DFT results

Calculations on gaseous AsH(OiPr)2⁺ (doublet, cation of: diisopropoxyarsine) with ωB97X-D3(BJ) yield a lowest Hirshfeld spin population on one isopropoxo ligand of 0.19 and a highest Hirshfeld spin population on one isopropoxo ligand of 0.21.